Relaxed structures from a DFT study of N on Si's site at the Si core of the basal 90° Shockley partial in SiC (P63mc)

They can include metastable forms and reference structures, such as a clean host or a free molecule. Learned potentials proposed many of the starting structures, and made any amorphous part.

The defect in the dipole's cell (C448NSi447, charge +2, net moment 1 μB), relaxed in r2SCAN:
896
Lattice="19.5304 -20.1947 -1.4829 17.7455 20.1947 1.5496 0 0 12.3107" pbc="T T T"
C 7.009 -2.981 -0.084
Si 5.331 -2.255 -0.102
C 19.103 -17.967 -0.027
Si 20.906 -17.343 -0.03
C 15.696 -15.417 -0.005
C 20.985 -15.45 -0.007
Si 17.473 -14.793 -0.002
Si 22.78 -14.826 -0.002
C 17.502 -12.904 0.016
C 22.816 -12.92 0.023
Si 15.74 -12.273 0.018
Si 21.045 -12.285 0.022
Si 26.39 -12.316 0.046
C 10.43 -10.424 0.025
C 15.736 -10.397 0.034
C 21.053 -10.39 0.04
Si 13.964 -9.779 0.035
Si 19.273 -9.759 0.041
Si 24.619 -9.751 0.048
C 8.648 -7.957 0.006
Si 10.419 -7.358 0.038
C 31.801 -5.294 0.032
Si 6.934 -4.854 -0.032
Si 28.176 -4.601 0.047
C 33.722 -2.801 0.002
C 28.151 -2.634 0.028
Si 31.961 -2.139 -0.008
C 26.399 -10.395 0.051
C 13.94 -7.903 0.052
C 19.25 -7.863 0.059
C 24.614 -7.831 0.061
C 29.971 -7.819 0.053
Si 15.695 -7.258 0.06
Si 21.021 -7.233 0.063
Si 26.396 -7.186 0.064
C 10.411 -5.511 0.062
C 15.644 -5.376 0.083
C 20.968 -5.339 0.082
C 26.38 -5.26 0.075
Si 12.137 -4.819 0.084
Si 17.39 -4.728 0.087
Si 22.734 -4.699 0.087
C 12.083 -2.935 0.131
C 17.278 -2.835 0.108
C 22.623 -2.801 0.111
Si 15.479 -2.219 0.121
Si 20.791 -2.192 0.108
Si 26.256 -2.116 0.109
C 15.257 -0.334 0.148
C 20.585 -0.306 0.127
Si 18.769 0.324 0.122
Si 24.06 0.391 0.148
Si 10.319 -2.408 0.156
C 26.044 -0.223 0.211
Si 13.427 0.279 0.196
C 9.896 -0.575 0.453
C 8.307 -0.56 1.101
C 29.608 -0.061 1.179
C 4.433 -2.876 1.45
Si 7.888 -2.393 1.442
C 2.925 -0.318 1.417
Si 4.758 0.292 1.368
C 4.937 2.183 1.432
Si 6.779 2.767 1.439
Si 18.255 -17.327 1.517
C 23.658 -15.471 1.533
C 18.331 -15.438 1.533
Si 14.844 -14.767 1.539
Si 20.116 -14.809 1.536
Si 7.767 -7.352 1.538
C 7.778 -5.497 1.522
C 30.979 -2.722 1.54
Si 2.71 -2.214 1.454
Si 34.665 -2.183 1.535
Si 29.193 -2.029 1.481
C 34.872 -0.287 1.503
Si 36.685 0.337 1.51
Si 31.466 0.432 1.459
C 31.606 2.294 1.523
Si 33.387 2.901 1.529
Si 28.185 2.97 1.543
C 6.821 4.677 1.495
C 28.2 4.822 1.531
Si 10.43 10.438 1.544
C 15.797 12.315 1.533
C 21.1 12.282 1.535
Si 17.583 12.933 1.53
Si 22.872 12.885 1.536
Si 12.237 12.984 1.531
C 17.64 14.828 1.509
C 22.907 14.761 1.512
Si 14.094 15.491 1.509
Si 19.433 15.452 1.503
C 19.548 17.35 1.473
Si 17.807 17.997 1.476
C 14.86 -12.891 1.555
C 20.153 -12.911 1.557
C 25.489 -12.945 1.578
Si 13.095 -12.27 1.556
Si 18.387 -12.279 1.559
Si 23.714 -12.296 1.568
C 13.088 -10.409 1.569
C 18.389 -10.392 1.576
C 23.726 -10.389 1.583
Si 11.313 -9.809 1.567
Si 16.614 -9.763 1.578
Si 21.943 -9.755 1.583
Si 27.291 -9.75 1.594
C 11.301 -7.949 1.578
C 16.588 -7.875 1.596
C 21.928 -7.849 1.599
C 27.295 -7.817 1.6
Si 13.053 -7.298 1.593
Si 18.351 -7.243 1.601
Si 23.706 -7.213 1.603
Si 29.079 -7.177 1.593
C 13.018 -5.426 1.619
C 18.294 -5.355 1.621
C 23.667 -5.309 1.619
C 29.091 -5.236 1.583
Si 9.541 -4.919 1.602
Si 14.75 -4.752 1.627
Si 20.051 -4.716 1.625
Si 25.444 -4.651 1.622
Si 30.914 -4.647 1.571
C 19.936 -2.822 1.644
C 25.364 -2.739 1.645
Si 18.124 -2.203 1.648
Si 23.499 -2.17 1.648
C 10.511 2.085 1.648
C 15.942 2.203 1.646
C 21.262 2.228 1.632
C 26.447 2.372 1.632
Si 12.304 2.77 1.646
Si 17.702 2.839 1.633
Si 22.992 2.88 1.636
C 12.238 4.674 1.603
C 17.618 4.727 1.606
C 22.929 4.756 1.601
Si 8.628 5.287 1.561
Si 14.021 5.333 1.601
Si 19.379 5.367 1.601
Si 24.669 5.424 1.591
Si 29.956 5.446 1.551
C 8.637 7.221 1.555
C 13.993 7.242 1.578
C 19.341 7.258 1.58
C 24.649 7.289 1.573
C 29.956 7.31 1.564
Si 12.205 7.866 1.57
Si 17.558 7.882 1.576
Si 22.871 7.892 1.576
Si 28.184 7.917 1.564
C 12.206 9.783 1.552
C 17.55 9.773 1.557
C 22.859 9.762 1.561
Si 15.776 10.41 1.552
Si 21.09 10.396 1.556
Si 26.398 10.377 1.566
C 9.556 -3.089 1.667
C 14.651 -2.86 1.657
Si 12.866 -2.26 1.679
C 17.925 -0.317 1.661
C 23.282 -0.283 1.68
Si 16.106 0.31 1.677
Si 21.436 0.341 1.656
C 12.578 -0.378 1.762
Si 26.681 0.541 1.847
Si 10.704 0.185 1.892
Si 7.491 0.206 2.749
Si 28.868 0.581 2.823
C 5.616 -0.361 2.879
Si 20.905 -17.344 3.049
Si 6.933 -4.854 3.046
C 7.008 -2.981 2.994
Si 5.33 -2.255 2.976
C 32.229 -0.256 3.003
Si 2.071 0.322 2.966
Si 34.044 0.358 3.04
C 7.685 2.105 2.969
C 2.24 2.213 2.987
Si 4.058 2.826 2.98
Si 5.932 5.332 3.035
C 14.97 14.848 3.05
C 20.286 14.808 3.047
Si 22.069 15.421 3.043
Si 16.776 15.467 3.045
C 16.887 17.367 3.02
C 19.102 -17.968 3.053
C 20.985 -15.45 3.071
C 15.694 -15.421 3.072
Si 17.47 -14.796 3.076
Si 22.78 -14.827 3.076
C 17.502 -12.905 3.094
C 22.816 -12.921 3.101
Si 15.741 -12.271 3.097
Si 21.044 -12.285 3.1
Si 26.39 -12.316 3.124
C 10.428 -10.423 3.102
C 15.737 -10.395 3.113
C 21.053 -10.39 3.118
C 26.399 -10.395 3.129
Si 13.964 -9.778 3.113
Si 19.273 -9.758 3.119
Si 24.62 -9.749 3.126
C 8.647 -7.956 3.083
C 13.94 -7.902 3.13
C 19.25 -7.862 3.137
C 24.616 -7.829 3.139
C 29.971 -7.821 3.132
Si 10.419 -7.359 3.116
Si 15.695 -7.258 3.138
Si 21.022 -7.232 3.141
Si 26.399 -7.18 3.141
C 10.411 -5.511 3.14
C 31.806 -5.304 3.108
Si 28.18 -4.577 3.112
C 33.725 -2.804 3.078
C 28.175 -2.576 3.076
Si 31.962 -2.146 3.071
C 34.211 2.244 3.063
C 29.028 2.402 3.07
Si 9.546 2.692 3.139
Si 30.787 2.962 3.072
C 9.529 4.627 3.118
C 14.937 4.712 3.146
C 20.281 4.736 3.143
C 25.556 4.821 3.129
C 30.821 4.821 3.085
Si 11.321 5.297 3.132
Si 16.71 5.355 3.14
Si 22.032 5.383 3.138
Si 27.311 5.45 3.09
C 11.312 7.223 3.11
C 16.672 7.254 3.118
C 22 7.265 3.118
C 27.303 7.308 3.097
Si 9.532 7.865 3.095
Si 14.884 7.875 3.113
Si 20.22 7.885 3.115
Si 25.525 7.906 3.109
C 9.537 9.792 3.084
C 14.881 9.777 3.094
C 20.208 9.767 3.097
C 25.514 9.764 3.105
Si 13.104 10.42 3.087
Si 18.438 10.405 3.092
Si 23.739 10.383 3.098
C 13.123 12.338 3.071
C 18.456 12.301 3.072
C 23.74 12.255 3.08
Si 14.918 12.948 3.068
Si 20.234 12.918 3.07
C 15.644 -5.375 3.161
C 20.969 -5.338 3.159
C 26.384 -5.25 3.151
Si 12.137 -4.82 3.162
Si 17.39 -4.728 3.164
Si 22.737 -4.696 3.163
C 12.083 -2.935 3.209
C 17.277 -2.835 3.185
C 22.629 -2.797 3.183
Si 10.319 -2.408 3.234
Si 15.479 -2.219 3.198
Si 20.796 -2.191 3.182
Si 26.235 -2.08 3.194
C 15.257 -0.334 3.224
C 20.6 -0.305 3.192
Si 18.776 0.324 3.192
Si 24.074 0.373 3.248
C 13.247 2.171 3.197
C 18.612 2.215 3.174
C 23.879 2.257 3.176
Si 15.02 2.819 3.179
Si 20.36 2.852 3.169
Si 25.576 2.968 3.171
C 25.881 -0.218 3.334
Si 13.427 0.279 3.273
C 9.896 -0.575 3.53
C 8.308 -0.56 4.179
C 29.631 -0.197 4.389
Si 4.757 0.292 4.446
C 4.432 -2.876 4.528
Si 7.888 -2.393 4.52
Si 2.709 -2.214 4.533
C 2.924 -0.318 4.496
Si 31.419 0.397 4.533
C 4.937 2.183 4.51
Si 6.779 2.767 4.517
C 17.998 19.893 4.532
Si 18.249 -17.329 4.594
C 23.657 -15.471 4.611
C 18.33 -15.439 4.611
Si 14.84 -14.77 4.613
Si 20.115 -14.81 4.614
C 14.86 -12.893 4.632
C 20.152 -12.912 4.635
Si 13.096 -12.268 4.633
Si 18.387 -12.28 4.637
Si 23.714 -12.296 4.646
C 13.088 -10.407 4.648
Si 11.312 -9.81 4.646
Si 7.766 -7.352 4.616
C 7.778 -5.498 4.599
Si 30.922 -4.659 4.648
C 30.994 -2.754 4.619
Si 34.662 -2.184 4.614
Si 29.211 -2.057 4.587
C 34.864 -0.288 4.587
Si 36.679 0.336 4.59
C 31.596 2.279 4.594
Si 33.372 2.891 4.605
Si 28.173 3.028 4.621
C 6.821 4.677 4.573
C 28.187 4.866 4.626
Si 8.628 5.287 4.639
Si 29.956 5.457 4.627
C 8.637 7.221 4.633
C 29.958 7.319 4.642
Si 12.205 7.866 4.647
Si 28.183 7.918 4.642
C 12.207 9.783 4.629
C 17.551 9.773 4.635
C 22.858 9.763 4.639
Si 10.43 10.438 4.623
Si 15.776 10.41 4.629
Si 21.089 10.397 4.633
Si 26.397 10.377 4.643
C 15.797 12.314 4.61
C 21.099 12.283 4.613
Si 17.583 12.933 4.607
Si 22.871 12.886 4.613
Si 12.239 12.979 4.608
C 17.64 14.827 4.587
C 22.906 14.762 4.59
Si 14.096 15.488 4.586
Si 19.433 15.452 4.581
C 19.548 17.35 4.551
Si 17.806 17.996 4.555
C 25.489 -12.945 4.655
C 18.389 -10.392 4.654
C 23.726 -10.388 4.661
Si 16.615 -9.762 4.656
Si 21.943 -9.755 4.661
Si 27.291 -9.749 4.671
C 11.301 -7.95 4.656
C 16.588 -7.874 4.674
C 21.928 -7.85 4.677
C 27.295 -7.816 4.676
Si 13.052 -7.299 4.671
Si 18.351 -7.242 4.679
Si 23.706 -7.212 4.68
Si 29.077 -7.171 4.668
C 13.018 -5.426 4.697
C 18.295 -5.354 4.698
C 23.666 -5.309 4.696
C 29.089 -5.226 4.657
Si 9.541 -4.919 4.68
Si 14.75 -4.752 4.705
Si 20.052 -4.715 4.701
Si 25.444 -4.649 4.699
C 9.556 -3.089 4.744
C 14.651 -2.86 4.735
C 19.937 -2.821 4.718
C 25.357 -2.745 4.727
Si 18.125 -2.202 4.723
Si 23.489 -2.162 4.727
C 17.927 -0.316 4.733
Si 21.424 0.339 4.738
C 10.511 2.085 4.726
C 15.942 2.203 4.722
C 21.255 2.228 4.711
C 26.441 2.386 4.707
Si 12.305 2.77 4.723
Si 17.702 2.839 4.71
Si 22.987 2.879 4.709
C 12.238 4.674 4.681
C 17.618 4.727 4.683
C 22.928 4.758 4.679
Si 14.021 5.333 4.679
Si 19.38 5.367 4.678
Si 24.667 5.431 4.667
C 13.993 7.242 4.655
C 19.342 7.258 4.657
C 24.648 7.296 4.652
Si 17.559 7.882 4.654
Si 22.871 7.894 4.653
Si 12.866 -2.261 4.757
C 12.578 -0.378 4.839
C 23.236 -0.281 4.765
Si 16.107 0.31 4.752
Si 26.632 0.544 4.939
Si 10.704 0.185 4.969
Si 7.492 0.206 5.826
Si 28.823 0.551 5.91
C 5.617 -0.361 5.956
Si 2.068 0.322 6.045
C 7.685 2.105 6.046
C 19.099 -17.969 6.13
Si 20.903 -17.344 6.126
C 20.984 -15.451 6.149
C 15.692 -15.422 6.149
Si 6.933 -4.854 6.124
C 7.008 -2.981 6.072
Si 5.33 -2.255 6.054
Si 31.958 -2.15 6.15
C 32.211 -0.258 6.092
Si 34.024 0.355 6.122
C 2.238 2.213 6.066
C 34.205 2.242 6.14
C 29.019 2.39 6.132
Si 4.057 2.826 6.058
Si 30.777 2.951 6.136
Si 5.932 5.332 6.113
Si 14.918 12.947 6.147
Si 20.233 12.919 6.148
C 14.969 14.847 6.128
C 20.286 14.808 6.125
Si 22.068 15.421 6.121
Si 16.775 15.467 6.123
C 16.885 17.367 6.099
Si 17.468 -14.797 6.152
Si 22.779 -14.827 6.154
C 17.501 -12.906 6.172
C 22.815 -12.921 6.179
Si 15.74 -12.272 6.173
Si 21.044 -12.286 6.178
Si 26.39 -12.315 6.201
C 10.428 -10.425 6.184
C 15.737 -10.396 6.191
C 21.052 -10.39 6.195
C 26.399 -10.395 6.207
Si 13.963 -9.779 6.192
Si 19.273 -9.759 6.197
Si 24.619 -9.749 6.203
C 8.648 -7.957 6.162
C 13.94 -7.902 6.208
C 19.25 -7.863 6.214
C 24.615 -7.83 6.217
C 29.969 -7.817 6.21
Si 10.419 -7.359 6.194
Si 15.695 -7.258 6.216
Si 21.021 -7.232 6.218
Si 26.397 -7.181 6.218
C 10.411 -5.511 6.218
C 15.644 -5.375 6.239
C 20.967 -5.339 6.236
C 26.382 -5.255 6.229
C 31.806 -5.31 6.19
Si 12.137 -4.82 6.239
Si 17.391 -4.727 6.241
Si 22.734 -4.698 6.239
Si 28.175 -4.577 6.195
C 33.723 -2.806 6.159
C 28.167 -2.592 6.168
Si 9.546 2.692 6.217
Si 20.355 2.854 6.245
Si 25.568 2.975 6.235
C 9.529 4.627 6.196
C 14.938 4.711 6.223
C 20.28 4.737 6.221
C 25.551 4.828 6.209
C 30.818 4.817 6.159
Si 11.322 5.298 6.21
Si 16.71 5.355 6.218
Si 22.032 5.384 6.215
Si 27.304 5.469 6.173
C 11.312 7.223 6.188
C 16.673 7.254 6.196
C 22 7.266 6.196
C 27.299 7.322 6.182
Si 9.532 7.865 6.173
Si 14.885 7.875 6.191
Si 20.22 7.885 6.193
Si 25.522 7.912 6.19
C 9.537 9.792 6.162
C 14.882 9.777 6.172
C 20.208 9.767 6.175
C 25.512 9.768 6.184
Si 13.104 10.42 6.166
Si 18.438 10.405 6.17
Si 23.738 10.385 6.176
C 13.123 12.336 6.15
C 18.456 12.301 6.15
C 23.739 12.256 6.158
C 12.083 -2.935 6.286
C 17.279 -2.834 6.262
C 22.621 -2.801 6.26
Si 10.319 -2.408 6.312
Si 15.48 -2.219 6.275
Si 20.789 -2.189 6.259
Si 26.225 -2.085 6.27
C 15.259 -0.333 6.301
C 20.576 -0.305 6.269
Si 18.767 0.324 6.27
Si 24.039 0.371 6.321
C 13.248 2.171 6.274
C 18.608 2.216 6.252
C 23.871 2.259 6.254
Si 15.02 2.819 6.257
C 25.838 -0.226 6.423
Si 13.428 0.279 6.35
C 9.896 -0.575 6.608
C 8.308 -0.56 7.257
Si 4.758 0.292 7.523
C 4.432 -2.876 7.605
Si 7.888 -2.393 7.597
Si 2.709 -2.214 7.61
C 2.925 -0.318 7.572
C 29.584 -0.187 7.556
Si 31.385 0.399 7.618
C 4.937 2.183 7.588
Si 6.779 2.767 7.595
C 19.546 17.351 7.629
Si 17.803 17.997 7.633
C 17.992 19.893 7.613
Si 18.248 -17.329 7.671
C 23.658 -15.471 7.689
C 18.328 -15.44 7.689
Si 14.841 -14.77 7.689
Si 20.114 -14.81 7.691
C 14.859 -12.894 7.709
C 20.152 -12.912 7.713
C 25.489 -12.945 7.733
Si 13.094 -12.273 7.712
Si 18.386 -12.28 7.714
Si 23.714 -12.296 7.723
C 13.088 -10.411 7.727
C 18.389 -10.393 7.732
C 23.726 -10.388 7.738
Si 11.313 -9.81 7.724
Si 16.614 -9.763 7.734
Si 21.943 -9.756 7.738
Si 27.291 -9.748 7.749
C 11.301 -7.95 7.734
Si 7.767 -7.352 7.694
Si 13.053 -7.298 7.749
Si 29.075 -7.169 7.748
C 7.779 -5.498 7.677
C 29.085 -5.223 7.74
Si 30.917 -4.656 7.725
C 30.982 -2.751 7.699
Si 34.655 -2.183 7.694
Si 29.196 -2.052 7.685
C 34.848 -0.287 7.671
Si 36.671 0.337 7.671
C 31.588 2.279 7.669
Si 33.366 2.889 7.677
Si 28.175 3.025 7.679
C 6.821 4.677 7.65
C 28.186 4.862 7.702
Si 8.628 5.287 7.717
Si 24.666 5.43 7.746
Si 29.956 5.455 7.7
C 8.637 7.221 7.711
C 13.993 7.243 7.733
C 19.342 7.258 7.735
C 24.649 7.294 7.734
C 29.958 7.317 7.719
Si 12.205 7.867 7.725
Si 17.558 7.882 7.732
Si 22.871 7.894 7.733
Si 28.183 7.915 7.725
C 12.206 9.784 7.707
C 17.55 9.773 7.712
C 22.858 9.763 7.717
Si 10.429 10.44 7.7
Si 15.775 10.41 7.708
Si 21.089 10.397 7.711
Si 26.398 10.377 7.722
C 15.796 12.315 7.689
C 21.099 12.282 7.691
Si 17.583 12.934 7.686
Si 22.871 12.886 7.691
Si 12.239 12.977 7.688
C 17.638 14.828 7.666
C 22.907 14.762 7.668
Si 14.094 15.487 7.665
Si 19.432 15.453 7.659
C 16.588 -7.875 7.752
C 21.927 -7.851 7.754
C 27.294 -7.815 7.755
Si 18.351 -7.242 7.756
Si 23.704 -7.214 7.758
C 13.018 -5.426 7.774
C 18.295 -5.354 7.776
C 23.663 -5.312 7.774
Si 9.541 -4.919 7.758
Si 14.751 -4.752 7.782
Si 20.052 -4.715 7.779
Si 25.44 -4.656 7.774
C 9.556 -3.089 7.822
C 14.652 -2.859 7.812
C 19.936 -2.82 7.799
C 25.346 -2.755 7.8
Si 12.866 -2.26 7.835
Si 18.124 -2.201 7.802
Si 23.476 -2.167 7.802
C 17.925 -0.315 7.815
C 23.194 -0.286 7.832
Si 16.106 0.31 7.832
Si 21.398 0.339 7.812
C 10.511 2.085 7.803
C 15.941 2.203 7.801
C 21.25 2.229 7.789
C 26.437 2.388 7.774
Si 12.305 2.77 7.801
Si 17.701 2.839 7.788
Si 22.981 2.883 7.782
C 12.239 4.674 7.758
C 17.618 4.727 7.762
C 22.926 4.76 7.759
Si 14.021 5.333 7.756
Si 19.379 5.367 7.756
C 12.579 -0.377 7.916
Si 10.705 0.185 8.047
Si 26.592 0.549 7.99
Si 7.492 0.206 8.904
C 5.617 -0.361 9.033
C 7.009 -2.981 9.149
Si 5.331 -2.255 9.131
Si 2.071 0.322 9.12
Si 28.76 0.59 9.061
C 7.686 2.105 9.124
C 2.239 2.213 9.142
Si 4.057 2.826 9.135
C 19.101 -17.968 9.206
Si 20.905 -17.343 9.203
C 20.984 -15.45 9.226
C 15.691 -15.421 9.227
Si 17.47 -14.795 9.231
Si 22.78 -14.826 9.231
C 8.648 -7.957 9.239
Si 6.934 -4.854 9.201
C 33.711 -2.798 9.24
Si 31.939 -2.146 9.231
C 32.161 -0.253 9.189
Si 34.01 0.359 9.208
C 34.199 2.243 9.218
C 29.023 2.402 9.201
Si 30.782 2.957 9.205
C 30.818 4.817 9.236
Si 5.932 5.332 9.191
C 9.537 9.792 9.239
C 14.881 9.777 9.25
Si 13.104 10.421 9.245
Si 18.438 10.405 9.248
C 13.122 12.338 9.23
C 18.456 12.301 9.228
C 23.74 12.254 9.235
Si 14.917 12.948 9.226
Si 20.233 12.918 9.225
C 14.967 14.849 9.209
C 20.286 14.808 9.203
Si 22.068 15.421 9.198
Si 16.773 15.468 9.201
C 16.881 17.368 9.179
C 17.5 -12.906 9.25
C 22.816 -12.921 9.256
Si 15.739 -12.274 9.251
Si 21.044 -12.285 9.255
Si 26.39 -12.316 9.279
C 10.43 -10.425 9.26
C 15.736 -10.398 9.269
C 21.052 -10.39 9.273
C 26.399 -10.395 9.284
Si 13.964 -9.779 9.269
Si 19.273 -9.759 9.274
Si 24.62 -9.75 9.281
C 13.941 -7.903 9.286
C 19.25 -7.863 9.292
C 24.615 -7.829 9.294
C 29.97 -7.819 9.286
Si 10.42 -7.358 9.272
Si 15.695 -7.258 9.293
Si 21.021 -7.232 9.296
Si 26.398 -7.181 9.296
C 10.411 -5.511 9.295
C 15.644 -5.375 9.316
C 20.968 -5.339 9.314
C 31.801 -5.3 9.271
C 26.382 -5.25 9.308
Si 12.137 -4.819 9.317
Si 17.39 -4.728 9.319
Si 22.734 -4.698 9.319
Si 28.176 -4.573 9.282
C 17.278 -2.834 9.341
C 22.622 -2.799 9.344
C 28.161 -2.556 9.269
Si 20.788 -2.189 9.341
Si 26.205 -2.107 9.339
C 18.608 2.215 9.332
C 23.869 2.259 9.329
Si 9.546 2.692 9.294
Si 15.02 2.819 9.335
Si 20.354 2.854 9.324
Si 25.57 2.972 9.296
C 9.529 4.627 9.274
C 14.937 4.712 9.301
C 20.279 4.737 9.3
C 25.555 4.818 9.292
Si 11.322 5.298 9.287
Si 16.71 5.355 9.296
Si 22.03 5.384 9.293
Si 27.315 5.439 9.262
C 11.312 7.223 9.266
C 16.672 7.254 9.274
C 21.999 7.266 9.274
C 27.304 7.3 9.268
Si 9.532 7.866 9.25
Si 14.884 7.875 9.269
Si 20.219 7.885 9.271
Si 25.526 7.904 9.27
C 20.208 9.767 9.253
C 25.515 9.762 9.262
Si 23.74 10.382 9.254
C 12.083 -2.935 9.364
Si 10.319 -2.408 9.389
Si 15.48 -2.219 9.353
C 15.258 -0.333 9.38
C 20.579 -0.303 9.358
C 25.757 -0.252 9.437
Si 13.427 0.279 9.428
Si 18.766 0.324 9.354
Si 23.975 0.371 9.374
C 13.247 2.171 9.352
C 9.896 -0.575 9.686
C 8.308 -0.56 10.334
C 2.926 -0.318 10.649
Si 4.758 0.292 10.601
Si 18.255 -17.326 10.748
C 4.433 -2.877 10.682
Si 7.888 -2.393 10.675
Si 2.71 -2.214 10.687
C 34.864 -0.287 10.737
Si 36.681 0.337 10.742
Si 31.386 0.432 10.726
C 4.938 2.183 10.665
C 31.587 2.29 10.749
Si 6.779 2.767 10.672
C 6.821 4.677 10.728
C 17.639 14.828 10.743
C 22.907 14.761 10.745
Si 14.09 15.492 10.744
Si 19.432 15.452 10.737
C 19.547 17.35 10.706
Si 17.805 17.997 10.71
C 17.997 19.893 10.686
C 23.658 -15.471 10.766
C 18.331 -15.438 10.766
Si 14.84 -14.778 10.77
Si 20.116 -14.809 10.769
C 14.855 -12.9 10.787
C 20.153 -12.911 10.79
C 25.489 -12.945 10.81
Si 13.092 -12.274 10.789
Si 18.387 -12.279 10.792
Si 23.714 -12.296 10.801
C 13.088 -10.412 10.803
C 18.389 -10.392 10.809
C 23.726 -10.389 10.816
Si 11.314 -9.809 10.801
Si 16.615 -9.763 10.811
Si 21.943 -9.756 10.816
Si 27.291 -9.75 10.826
C 11.302 -7.95 10.811
C 16.588 -7.875 10.829
C 21.927 -7.85 10.832
C 27.294 -7.817 10.832
Si 7.767 -7.353 10.772
Si 13.053 -7.298 10.826
Si 18.351 -7.243 10.834
Si 23.705 -7.215 10.836
Si 29.077 -7.175 10.824
C 7.779 -5.498 10.755
C 29.086 -5.231 10.816
Si 9.541 -4.919 10.835
Si 30.907 -4.641 10.804
C 30.955 -2.713 10.783
Si 34.661 -2.183 10.768
Si 29.152 -2.023 10.831
C 26.456 2.339 10.846
Si 28.209 2.942 10.774
Si 33.375 2.895 10.757
C 12.238 4.674 10.836
C 17.617 4.727 10.84
C 22.926 4.759 10.837
C 28.197 4.798 10.808
Si 8.628 5.287 10.794
Si 14.021 5.333 10.834
Si 19.379 5.367 10.835
Si 24.666 5.426 10.826
Si 29.955 5.438 10.781
C 8.637 7.221 10.788
C 13.993 7.242 10.811
C 19.341 7.258 10.813
C 24.648 7.29 10.811
C 29.954 7.304 10.798
Si 12.205 7.866 10.803
Si 17.558 7.882 10.81
Si 22.87 7.893 10.81
Si 28.184 7.915 10.802
C 12.206 9.783 10.785
C 17.55 9.773 10.79
C 22.859 9.762 10.795
Si 10.429 10.439 10.777
Si 15.775 10.41 10.785
Si 21.089 10.396 10.789
Si 26.399 10.376 10.799
C 15.797 12.315 10.767
C 21.1 12.282 10.768
Si 17.583 12.934 10.763
Si 22.872 12.885 10.769
Si 12.237 12.981 10.767
C 13.018 -5.426 10.852
C 18.294 -5.355 10.854
C 23.664 -5.311 10.853
Si 14.75 -4.752 10.86
Si 20.051 -4.716 10.858
Si 25.441 -4.657 10.857
C 9.556 -3.089 10.899
C 14.651 -2.86 10.89
C 19.935 -2.821 10.878
C 25.352 -2.749 10.888
Si 12.866 -2.26 10.912
Si 18.123 -2.202 10.881
Si 23.482 -2.169 10.887
C 17.924 -0.316 10.895
C 23.226 -0.281 10.932
C 29.427 -0.06 10.911
Si 16.106 0.31 10.911
Si 21.409 0.34 10.903
Si 26.41 0.541 10.928
C 10.511 2.085 10.881
C 15.941 2.203 10.879
C 21.256 2.229 10.869
Si 12.305 2.77 10.879
Si 17.701 2.839 10.867
Si 22.984 2.885 10.861
C 12.578 -0.377 10.994
Si 10.704 0.185 11.125
Si 7.492 0.206 11.981
C 5.617 -0.361 12.111
C 32.224 -0.25 12.239
Si 2.072 0.322 12.197
C 7.685 2.105 12.202
C 2.24 2.213 12.219
Si 4.058 2.826 12.212
Si 34.045 0.361 12.272
N 29.156 0.64 12.254
C 29.053 2.167 12.297
C 34.207 2.246 12.294
Si 30.802 2.937 12.299
C 30.806 4.797 12.318
Si 5.932 5.332 12.268
Si 27.312 5.448 12.331
C 11.312 7.223 12.343
C 27.301 7.305 12.336
Si 9.532 7.865 12.328
Si 14.884 7.875 12.347
Si 20.219 7.885 12.349
Si 25.525 7.906 12.345
C 9.537 9.792 12.317
C 14.881 9.777 12.327
C 20.208 9.767 12.331
C 25.514 9.764 12.339
Si 13.104 10.421 12.322
Si 18.438 10.405 12.325
Si 23.739 10.383 12.331
C 13.122 12.339 12.307
C 18.456 12.301 12.305
C 23.74 12.254 12.313
Si 14.918 12.949 12.302
Si 20.234 12.918 12.303
C 14.968 14.85 12.284
C 20.286 14.807 12.28
Si 22.069 15.421 12.276
Si 16.775 15.468 12.278
C 16.884 17.368 12.254
C 13.247 2.171 12.43
C 18.611 2.215 12.409
C 23.885 2.262 12.403
Si 9.546 2.692 12.372
Si 15.02 2.819 12.413
Si 20.358 2.854 12.403
Si 25.586 2.961 12.412
C 9.529 4.627 12.351
C 14.937 4.712 12.379
C 20.28 4.737 12.378
C 25.56 4.81 12.359
Si 11.321 5.297 12.365
Si 16.709 5.355 12.374
Si 22.03 5.383 12.372
C 16.672 7.254 12.351
C 21.999 7.264 12.352
C 17.999 19.893 13.762
